Computed values

4H-SiC (space group P6_3mc), Si–O complex (Si_C–O_i), in its lowest form at each charge by r²SCAN (remark: not checked against measurements) -> algebraically smallest eigenvalue of P_ij, the elastic dipole tensor, in the -2 charge state with E_F at the valence-band edge (positive if the crystal expands) 29.9 eV, median eigenvalue of P_ij for q = -2 and E_F = E_v (positive = lattice expansion) 30.3 eV, largest elastic dipole eigenvalue at charge -2, Fermi energy at the valence-band maximum (positive if the lattice expands) 45.0 eV
sinoite (Si2N2O), B–P complex (B_Si–P_Si), in its lowest form at each charge by DD-r²SCAN (remark: not checked against measurements) -> P_min (q = 0), lowest principal value of the elastic dipole tensor P_ij (P > 0 for expansion) -12.5 eV, intermediate eigenvalue of the elastic dipole tensor in charge state 0 (positive for lattice expansion) -8.2 eV, largest principal value of the elastic dipole tensor in charge state 0 (positive for lattice expansion) 2.2 eV
AlN, Be–Zr complex (Be_Al–Zr_Al), in its lowest form at each charge by DD-r²SCAN (remark: not checked against measurements) -> P_min (q = 0), lowest principal value of the elastic dipole tensor P_ij (P > 0 for expansion) -0.2 eV, intermediate eigenvalue of the elastic dipole tensor in charge state 0 (positive for lattice expansion) 8.0 eV, largest principal value of the elastic dipole tensor in charge state 0 (positive for lattice expansion) 8.6 eV
HfSiO4 (space group I4_1/amd), Ni at an interstitial site, in the lowest form on its migration path by PBEsol (remark: the supercell may bias an open shell's anisotropy; not checked against measurements) -> algebraically smallest eigenvalue of P_ij, the elastic dipole tensor, in the +2 charge state with E_F at the valence-band edge (positive if the crystal expands) 6.4 eV, median eigenvalue of P_ij for q = +2 and E_F = E_v (positive = lattice expansion) 6.7 eV, largest elastic dipole eigenvalue at charge +2, Fermi energy at the valence-band maximum (positive if the lattice expands) 14.9 eV